First-principles data

[OFR2] MnFe2Al3 (Cmmm), at 8 GPa: magnetization M = 0.52 μB per atom
[PBEsol+U] Ba2UMnS6 (Fm-3m): magnetization M = 0.50 μB per atom
[PBEsol] Au5Mn2Sb (I4/mmm): magnetization M = 0.00 μB per atom
[LAK] Sc2TiInO6 (R3), at 6 GPa: magnetization M = 0.10 μB per atom
[rSCAN] IrIn2BiO8 (Cmmm): magnetization M = 0.17 μB per atom
[PBEsol+SOC] Ni8Mg (I4/mmm): magnetization M = 0.40 μB per atom
[rVV10] PuPd (Pnma): magnetization M = 2.80 μB per atom
[BEEF-vdW] Cs2KMoBrCl5 (I4mm): magnetization M = 0.30 μB per atom